DFT results

Formula & Space group & Theory & Mean Bader basin volume (La) [Å³] & Mean Bader basin volume (Au) [Å³] & Mean Bader basin volume (Sn) [Å³] \\
\hline
La$_{2}$AuSn$_{3}$ intermetallic & Fmmm, orthorhombic & r²SCAN & 25.1 & 29.3 & 30.4 \\